With r2SCAN+rVV10 shifted to the HSE06 gap, we obtain for Cs2NaLaCl6 in C2/m a threshold energy for direct absorption of 1 per micrometer of 6.63 eV, a computed energy difference ΔE (absorption onset minus band gap) of 0.08 eV, a threshold energy for direct absorption of 10 per micrometer of 6.73 eV, a direct optical absorption coefficient α at λ = 589 nm of 0.00 per μm and an ideal solar cell efficiency η (thickness L = 0.5 μm, direct absorption) of 0.0 %.
With r2SCAN shifted to the HSE06 gap, we obtain for Tl2Pt(CN)4 in P21/c a threshold energy for direct absorption of 1 per micrometer of 3.50 eV, a computed energy difference ΔE (absorption onset minus band gap) of 0.13 eV, a threshold energy for direct absorption of 10 per micrometer of 3.55 eV, a direct optical absorption coefficient α at λ = 589 nm of 0.00 per μm and an ideal solar cell efficiency η (thickness L = 0.5 μm, direct absorption) of 1.2 %.
With r2SCAN shifted to the HSE06 gap, we obtain for Na2AcIrH8 in P-3m1 a threshold energy for direct absorption of 1 per micrometer of 3.72 eV, a computed energy difference ΔE (absorption onset minus band gap) of 0.45 eV, a threshold energy for direct absorption of 10 per micrometer of 3.77 eV, a direct optical absorption coefficient α at λ = 589 nm of 0.00 per μm and an ideal solar cell efficiency η (thickness L = 0.5 μm, direct absorption) of 0.4 %.
Calculations on Mg2CoTa2O8 in C2/c with r2SCAN+U shifted to the HSE06 gap yield a threshold energy for direct absorption of 1 per micrometer of 4.59 eV, a computed energy difference ΔE (absorption onset minus band gap) of 0.25 eV, a threshold energy for direct absorption of 10 per micrometer of 5.61 eV, a direct optical absorption coefficient α at λ = 589 nm of 0.00 per μm and an ideal solar cell efficiency η (thickness L = 0.5 μm, direct absorption) of 0.0 %.
Calculations on Al2(Se2O5)(SeO3)2 in Pc, no. 7 with r2SCAN shifted to the HSE06 gap yield a threshold energy for direct absorption of 1 per micrometer of 4.75 eV, a computed energy difference ΔE (absorption onset minus band gap) of 0.04 eV, a threshold energy for direct absorption of 10 per micrometer of 4.89 eV, a direct optical absorption coefficient α at λ = 589 nm of 0.00 per μm and an ideal solar cell efficiency η (thickness L = 0.5 μm, direct absorption) of 0.0 %.
With r2SCAN shifted to the HSE06 gap, we obtain for KLa2GaO5 in I4/mcm, no. 140 a threshold energy for direct absorption of 1 per micrometer of 5.72 eV, a computed energy difference ΔE (absorption onset minus band gap) of 0.53 eV, a threshold energy for direct absorption of 10 per micrometer of 6.04 eV, a direct optical absorption coefficient α at λ = 589 nm of 0.00 per μm and an ideal solar cell efficiency η (thickness L = 0.5 μm, direct absorption) of 0.0 %.
Calculations on Li4PtGeO6 in C2, no. 5 with r2SCAN shifted to the HSE06 gap yield a threshold energy for direct absorption of 1 per micrometer of 4.57 eV, a computed energy difference ΔE (absorption onset minus band gap) of 0.23 eV, a threshold energy for direct absorption of 10 per micrometer of 4.68 eV, a direct optical absorption coefficient α at λ = 589 nm of 0.00 per μm and an ideal solar cell efficiency η (thickness L = 0.5 μm, direct absorption) of 0.0 %.
Calculations on Li2PbThBr8 in P-1, no. 2 with r2SCAN+rVV10 shifted to the HSE06 gap yield a threshold energy for direct absorption of 1 per micrometer of 4.54 eV, a computed energy difference ΔE (absorption onset minus band gap) of 0.24 eV, a threshold energy for direct absorption of 10 per micrometer of 4.82 eV, a direct optical absorption coefficient α at λ = 589 nm of 0.00 per μm and an ideal solar cell efficiency η (thickness L = 0.5 μm, direct absorption) of 0.0 %.
With r2SCAN+rVV10 shifted to the HSE06 gap, we obtain for RbNaSrCl4 in P21/m a threshold energy for direct absorption of 1 per micrometer of 6.14 eV, a computed energy difference ΔE (absorption onset minus band gap) of 0.09 eV, a threshold energy for direct absorption of 10 per micrometer of 7.23 eV, a direct optical absorption coefficient α at λ = 589 nm of 0.00 per μm and an ideal solar cell efficiency η (thickness L = 0.5 μm, direct absorption) of 0.0 %.
With r2SCAN shifted to the HSE06 gap, we obtain for Ba3MgGe2O8 in P-3m1, no. 164 a threshold energy for direct absorption of 1 per micrometer of 5.98 eV, a computed energy difference ΔE (absorption onset minus band gap) of 0.16 eV, a threshold energy for direct absorption of 10 per micrometer of 6.69 eV, a direct optical absorption coefficient α at λ = 589 nm of 0.00 per μm and an ideal solar cell efficiency η (thickness L = 0.5 μm, direct absorption) of 0.0 %.
With r2SCAN shifted to the HSE06 gap, we obtain for PbY2CdO6 in R3, no. 146 a threshold energy for direct absorption of 1 per micrometer of 3.20 eV, a computed energy difference ΔE (absorption onset minus band gap) of 0.38 eV, a threshold energy for direct absorption of 10 per micrometer of 3.64 eV, a direct optical absorption coefficient α at λ = 589 nm of 0.00 per μm and an ideal solar cell efficiency η (thickness L = 0.5 μm, direct absorption) of 3.5 %.
Calculations on Cs2Li3I5 in C2/m, no. 12 with r2SCAN+rVV10 shifted to the HSE06 gap yield a threshold energy for direct absorption of 1 per micrometer of 5.10 eV, a computed energy difference ΔE (absorption onset minus band gap) of 0.15 eV, a threshold energy for direct absorption of 10 per micrometer of 5.80 eV, a direct optical absorption coefficient α at λ = 589 nm of 0.00 per μm and an ideal solar cell efficiency η (thickness L = 0.5 μm, direct absorption) of 0.0 %.